harmonic transition-state theory on RPBE//rev-vdW-DF2 predicts that the reaction Ru(cymene)* + O* → Ru(cyclo[C(CH(CH2)(CH3))CHCHC(CH3)CHCH])* + OH* on Ru(10-15) (cymene: p-cymene) (remark: an adsorbate's ring lies on the surface, and has nearly left its metal) has a log10 of the site-normalized forward rate constant in s⁻¹ at unit coverages, 200 °C of -2.5, a log10 of the site-normalized forward rate constant in s⁻¹ at unit coverages, 300 °C of 0.2 and a log10 of the site-normalized forward rate constant in s⁻¹ at unit coverages, 400 °C of 2.1.

harmonic transition-state theory on rev-vdW-DF2 gives the surface reaction SiCl* + H* → HCl* + Si* on the Rh(100) surface (remark: this method missed its lab check on barriers; the path's real top is probably higher; probably too high; only an estimate, as no saddle converged; a reactant or product has no intact minimum) a log10 of the site-normalized forward rate constant in s⁻¹ at unit coverages, 200 °C of -4.9, a log10 of the site-normalized forward rate constant in s⁻¹ at unit coverages, 300 °C of -1.4 and a log10 of the site-normalized forward rate constant in s⁻¹ at unit coverages, 400 °C of 1.0.

harmonic transition-state theory on r²SCAN+rVV10//rev-vdW-DF2 gives the reaction MoCp2Cl2* → MoCpCl2* + (Cp)* on Mo(110) precovered with 9.1 CO per nm² (1.75 nm² cell) (remark: the same calculation in rev-vdW-DF2 missed its lab check on clean surfaces' barriers; an adsorbed state may be short-lived; the barrier may be far too high, as the path may not begin at the reactant's lowest pose; no saddle, and the path may rise further; may be too fast, as any rise to the separated fragments isn't counted) a log10 of the forward rate constant in s⁻¹ at 200 °C of 3.4, a log10 of the forward rate constant in s⁻¹ at 300 °C of 5.3 and a log10 of the forward rate constant in s⁻¹ at 400 °C of 6.7.

harmonic transition-state theory on RPBE//rev-vdW-DF2 predicts that the reaction Ir(MeCp)(cod)* → Ir(cyclo[C(CH2)CHCHCHCH])(cod)* + H* on Ir(111) precovered with 3.7 NH per nm² (1.61 nm² cell, cod: 1,5-cyclooctadiene) (remark: the layer has a lower arrangement that the search missed; the search may have missed a lower arrangement of the layer; may be too fast, as any rise to the separated fragments isn't counted; the reactant is unbound in this method, so this means little) has a log10 of the forward rate constant in s⁻¹ at 200 °C of -3.6, a log10 of the forward rate constant in s⁻¹ at 300 °C of -0.8 and a log10 of the forward rate constant in s⁻¹ at 400 °C of 1.2.

harmonic transition-state theory on r²SCAN+rVV10//rev-vdW-DF2 predicts that the reaction CH3NH2* → CH2NH2* + H* on Al/Cu-terminated θ-CuAl2(101) (remark: the same calculation in rev-vdW-DF2 missed its lab check on barriers) has a log10 of the forward rate constant in s⁻¹ at 200 °C of -3.1, a log10 of the forward rate constant in s⁻¹ at 300 °C of -0.5, a log10 of the forward rate constant in s⁻¹ at 400 °C of 1.4, a base-10 logarithm of the per-site reverse rate constant in s⁻¹ at 300 °C and unit coverages of 1.3 and a common logarithm of the reaction probability per molecule striking the surface from the gas at 300 °C of -6.7.

harmonic transition-state theory on optB88-vdW//rev-vdW-DF2 predicts that the ε-TaN(101̄1) surface reaction Ta(CH₃O)₂(NH₂)(ad) + H(ad) → Ta(CH₃O)(NH₂)(ad) + CH₃OH(ad) (N termination) (remark: the same calculation in rev-vdW-DF2 missed its lab check on barriers; probably too high; only an estimate, as no saddle converged) has a log10 of the site-normalized forward rate constant in s⁻¹ at unit coverages, 200 °C of -2.1, a log10 of the site-normalized forward rate constant in s⁻¹ at unit coverages, 300 °C of 0.9, a log10 of the site-normalized forward rate constant in s⁻¹ at unit coverages, 400 °C of 3.0 and a base-10 logarithm of the per-site reverse rate constant in s⁻¹ at 300 °C and unit coverages of 13.1.

harmonic transition-state theory on rev-vdW-DF2 gives the elementary step SiH₄* → SiH₃* + H* on CoSi₂(111) (Si termination) with N,N'-diisopropylacetamidinate pre-adsorbed at 1.3 per nm² (1.49 nm² cell, iPr-amd: N,N'-diisopropylacetamidinate) (remark: this method missed its lab check on clean surfaces' barriers) a log10 of the forward rate constant in s⁻¹ at 200 °C of 5.3, a log10 of the forward rate constant in s⁻¹ at 300 °C of 6.3, a log10 of the forward rate constant in s⁻¹ at 400 °C of 7.1, a base-10 logarithm of the per-site reverse rate constant in s⁻¹ at 300 °C and unit coverages of 0.9 and a log10 of the probability of reaction per impinging gas molecule at 300 °C, provided the layer does not block it of -5.5.

harmonic transition-state theory on RPBE//rev-vdW-DF2 gives the reaction SiN(CH3)2* + H* → HN(CH3)2* + Si* on Sc/Si-terminated ScSi(010) (axes c < a < b) (remark: a lower path, on which other bonds change too, may exist) a log10 of the site-normalized forward rate constant in s⁻¹ at unit coverages, 200 °C of -6.9, a log10 of the site-normalized forward rate constant in s⁻¹ at unit coverages, 300 °C of -3.3, a log10 of the site-normalized forward rate constant in s⁻¹ at unit coverages, 400 °C of -0.8 and a base-10 logarithm of the per-site reverse rate constant in s⁻¹ at 300 °C and unit coverages of -5.3.

harmonic transition-state theory on RPBE//rev-vdW-DF2 gives the reaction WOF4* + Si* → WOF3* + SiF* on Si-terminated tetragonal WSi2(112) precovered with 12.9 O per nm² (cell cross-section 1.24 nm^2) (remark: the surface itself rearranges; it may split as it lands; the layer rearranges into a higher form than its reference, and a lower one may exist; the barrier may be too high, as the path starts above the reactants' lowest state; may include a further rebuilding of the surface) a log10 of the site-normalized forward rate constant in s⁻¹ at unit coverages, 200 °C of -15.6, a log10 of the site-normalized forward rate constant in s⁻¹ at unit coverages, 300 °C of -10.6 and a log10 of the site-normalized forward rate constant in s⁻¹ at unit coverages, 400 °C of -7.1.

harmonic transition-state theory on r²SCAN+rVV10//rev-vdW-DF2 predicts that Al–F bond cleavage in surface-bound Al(CH₃CH(CH₂)CH₃)2F, giving adsorbed Al(CH₃CH(CH₂)CH₃)2 and adsorbed F, on Al-terminated D023 ZrAl₃(110) (remark: the same calculation in rev-vdW-DF2 missed its lab check on barriers) has a log10 of the forward rate constant in s⁻¹ at 200 °C of 7.8, a log10 of the forward rate constant in s⁻¹ at 300 °C of 8.7, a log10 of the forward rate constant in s⁻¹ at 400 °C of 9.4, a base-10 logarithm of the per-site reverse rate constant in s⁻¹ at 300 °C and unit coverages of 10.2 and a common logarithm of the reaction probability per molecule striking the surface from the gas at 300 °C of 0.0.

harmonic transition-state theory on optB88-vdW//rev-vdW-DF2 predicts that the reaction CH3NC(CH3)NC* + O* → CH2NC(CH3)NC* + OH* on Co(0001) (remark: the same calculation in rev-vdW-DF2 missed its lab check on barriers) has a log10 of the site-normalized forward rate constant in s⁻¹ at unit coverages, 200 °C of -1.7, a log10 of the site-normalized forward rate constant in s⁻¹ at unit coverages, 300 °C of 0.7, a log10 of the site-normalized forward rate constant in s⁻¹ at unit coverages, 400 °C of 2.4 and a base-10 logarithm of the per-site reverse rate constant in s⁻¹ at 300 °C and unit coverages of 4.9.

harmonic transition-state theory on RPBE//rev-vdW-DF2 predicts that CH₃CH(CH₃)NCCH₂* dissociating to CH₃C(CH₃)NCCH₂* + H* on Al/Cu-terminated η2-CuAl(001) (b < c < a) has a log10 of the forward rate constant in s⁻¹ at 200 °C of 3.9, a log10 of the forward rate constant in s⁻¹ at 300 °C of 5.6, a log10 of the forward rate constant in s⁻¹ at 400 °C of 6.8, a base-10 logarithm of the per-site reverse rate constant in s⁻¹ at 300 °C and unit coverages of 9.2 and a common logarithm of the reaction probability per molecule striking the surface from the gas at 300 °C of -1.1.

harmonic transition-state theory on rev-vdW-DF2 gives the reaction cyclo[CH(SiI3)CHCHCHCH]* → (Cp)* + SiI3* on Si-terminated hexagonal MoSi2(10-11) (remark: this method missed its lab check on barriers) a log10 of the forward rate constant in s⁻¹ at 200 °C of 1.6, a log10 of the forward rate constant in s⁻¹ at 300 °C of 3.7, a log10 of the forward rate constant in s⁻¹ at 400 °C of 5.3 and a common logarithm of the reaction probability per molecule striking the surface from the gas at 300 °C of -2.2.

harmonic transition-state theory on rev-vdW-DF2 predicts that cleavage of bromine from surface-bound SiBrI₃, with SiI₃ and Br both staying adsorbed, on Mo₅Si₃(110) terminated by silicon (remark: this method missed its lab check on barriers) has a log10 of the forward rate constant in s⁻¹ at 200 °C of 8.6, a log10 of the forward rate constant in s⁻¹ at 300 °C of 9.3, a log10 of the forward rate constant in s⁻¹ at 400 °C of 9.8, a base-10 logarithm of the per-site reverse rate constant in s⁻¹ at 300 °C and unit coverages of 5.2 and a common logarithm of the reaction probability per molecule striking the surface from the gas at 300 °C of 0.0.

harmonic transition-state theory on rev-vdW-DF2 gives the reaction Si3H8* → SiH3SiH2* + SiH3* on Ni/Si-terminated NiSi(111) precovered with 1.9 (EtCp) per nm² (cell cross-section 1.54 nm^2) (remark: this method missed its lab check on clean surfaces' barriers; the barrier may be too high, as the path starts above the reactants' lowest state; the saddle has no imaginary mode on a rigid slab; an earlier saddle may be higher) a log10 of the forward rate constant in s⁻¹ at 200 °C of 4.8, a log10 of the forward rate constant in s⁻¹ at 300 °C of 6.1, a log10 of the forward rate constant in s⁻¹ at 400 °C of 7.0, a base-10 logarithm of the per-site reverse rate constant in s⁻¹ at 300 °C and unit coverages of -6.0 and a log10 of the probability of reaction per impinging gas molecule at 300 °C, provided the layer does not block it of -5.9.

harmonic transition-state theory on optB88-vdW//rev-vdW-DF2 gives the reaction CHCHNH2* → CHCHNH* + H* on Al-terminated Ni2Al3(10-11) (remark: the same calculation in rev-vdW-DF2 missed its lab check on barriers) a log10 of the forward rate constant in s⁻¹ at 200 °C of 5.6, a log10 of the forward rate constant in s⁻¹ at 300 °C of 7.1, a log10 of the forward rate constant in s⁻¹ at 400 °C of 8.1 and a base-10 logarithm of the per-site reverse rate constant in s⁻¹ at 300 °C and unit coverages of -1.0.